## clean (111) surface of copper, surface Cu atom (bonded to 9 Cu, and to N of the adsorbate; 0.2 Å above the adsorbate-free surface's top heavy atom) beside intact adsorbed pyridine, at a coverage of 1.14/nm²
r2SCAN+rVV10 results
smallest bond length d(Cu–Cu): 2.54 Å
maximum bond distance r_max(Cu–Cu): 2.61 Å
copper–nitrogen bond distance to the adsorbate: 2.06 Å